According to rev-vdW-DF2, a sheet of NbMoS2Se2 (Cm) (1 layer) (remark: doubtful: it includes the strain energy of another functional's geometry) has a formation energy of -0.8 eV atom⁻¹.
According to vdW-DF3-opt1, HgZn2S3 (Cmc21, No. 36) (remark: doubtful: it includes the strain energy of another functional's geometry) has a formation energy of -0.7 eV atom⁻¹.
At the DFT-r2SCAN level, AuAgBa4O4F2 (C2/m, No. 12) shows a formation energy of -2.5 eV atom⁻¹.
At the DFT-r2SCAN level, GaAl3Si2O10 (Cm, No. 8) shows a formation energy of -2.9 eV atom⁻¹.